First-principles data

Q: What does PBEsol give for NiKCsF6 (space group F-43m) (same cell size and shape as CsRbNiF6)?
A: The avg. NN distance r_NN is 2.078 Å and the mean K-site bond distance (CN = 12) is 3.086 Å.

Task: estimate the PBEsol result for GaIn4P3As2 (space group R3m) ((0001)-plane biaxial strain: +2.4%, cell clamped out of plane).
Answer: avg. NN distance r_NN 2.554 Å, minimum first-shell coordination distance d_min of As 2.470 Å and maximum first-shell As–neighbour separation r_max 2.652 Å